{"compound": "Pt3P7", "space_group": "P1", "method": "r2SCAN+rVV10", "crystallographic density D_x [g/cm^3]": 8.30, "ΔE vs. competing phases [meV atom⁻¹]": 18, "atomization energy per atom [eV/atom]": 5.02}
{"compound": "Bi2SiSe5", "space_group": "P21/c", "method": "r2SCAN+rVV10", "crystallographic density D_x [g/cm^3]": 6.01, "ΔE vs. competing phases [meV atom⁻¹]": 29, "atomization energy per atom [eV/atom]": 3.36}
{"compound": "Li8O(SO4)3", "space_group": "Fm-3c", "method": "r2SCAN", "crystallographic density D_x [g/cm^3]": 2.31, "ΔE vs. competing phases [meV atom⁻¹]": 134, "atomization energy per atom [eV/atom]": 4.34}
{"compound": "molybdenum sulfide (MoS2)", "space_group": "P-62c", "method": "r2SCAN+D4", "crystallographic density D_x [g/cm^3]": 4.69, "ΔE vs. competing phases [meV atom⁻¹]": 12, "experimental value": "MoS2 (molybdenite, P63/mmc): density = 5 g/cm³"}
{"compound": "chromium germanide (CrGe4)", "space_group": "C2", "method": "r2SCAN", "crystallographic density D_x [g/cm^3]": 6.18, "atomization energy per atom [eV/atom]": 3.54, "Fermi-level density of states [per eV per atom]": 0.342}
{"compound": "cesium nickel manganese oxide (Cs2NiMnO4)", "space_group": "P2", "method": "r2SCAN+U", "crystallographic density D_x [g/cm^3]": 5.06, "ΔE vs. competing phases [meV atom⁻¹]": 195}
{"compound": "titanium molybdenum nitride (TiMo2N4)", "space_group": "Cm", "method": "r2SCAN", "crystallographic density D_x [g/cm^3]": 6.67, "ΔE vs. competing phases [meV atom⁻¹]": 57, "atomization energy per atom [eV/atom]": 5.99, "Fermi-level density of states [per eV per atom]": 0.05}
{"compound": "Nb2Mn2Fe2Si5", "space_group": "Ibam", "method": "r2SCAN", "crystallographic density D_x [g/cm^3]": 6.40, "ΔE vs. competing phases [meV atom⁻¹]": 27, "atomization energy per atom [eV/atom]": 5.18, "Fermi-level density of states [per eV per atom]": 0.43}
{"compound": "lanthanum scandium oxide (LaSc3O6)", "space_group": "P63/m", "method": "r2SCAN", "crystallographic density D_x [g/cm^3]": 4.51, "ΔE vs. competing phases [meV atom⁻¹]": 91, "atomization energy per atom [eV/atom]": 7.06}
{"compound": "platinum selenide (Pt2Se)", "space_group": "P21/m", "method": "r2SCAN+rVV10", "crystallographic density D_x [g/cm^3]": 14.25, "ΔE vs. competing phases [meV atom⁻¹]": 82, "atomization energy per atom [eV/atom]": 5.17, "Fermi-level density of states [per eV per atom]": 0.77}
{"compound": "Nd2PdPb intermetallic", "space_group": "I4/mmm", "method": "r2SCAN", "crystallographic density D_x [g/cm^3]": 9.10, "ΔE vs. competing phases [meV atom⁻¹]": 156, "Fermi-level density of states [per eV per atom]": 0.55}
{"compound": "magnesium vanadium nitride (MgVN2)", "space_group": "P2/c", "method": "r2SCAN", "crystallographic density D_x [g/cm^3]": 4.56, "ΔE vs. competing phases [meV atom⁻¹]": 28, "atomization energy per atom [eV/atom]": 5.17}
{"compound": "MnGaAlTe3Se", "space_group": "P2", "method": "r2SCAN+rVV10", "crystallographic density D_x [g/cm^3]": 4.93, "ΔE vs. competing phases [meV atom⁻¹]": 10, "atomization energy per atom [eV/atom]": 3.52}
{"compound": "Ba2Zn11Mn2As2Te6Se6", "space_group": "P2221", "method": "r2SCAN+rVV10", "crystallographic density D_x [g/cm^3]": 5.63, "ΔE vs. competing phases [meV atom⁻¹]": 29, "atomization energy per atom [eV/atom]": 3.14}
{"compound": "Sc2MnCo3 intermetallic", "space_group": "P63/mmc", "method": "r2SCAN+rVV10", "crystallographic density D_x [g/cm^3]": 6.26, "ΔE vs. competing phases [meV atom⁻¹]": 29, "atomization energy per atom [eV/atom]": 4.73, "Fermi-level density of states [per eV per atom]": 0.65}
{"compound": "Au2(O2)F6", "space_group": "P-1", "method": "r2SCAN", "crystallographic density D_x [g/cm^3]": 5.98, "ΔE vs. competing phases [meV atom⁻¹]": 2, "atomization energy per atom [eV/atom]": 2.71}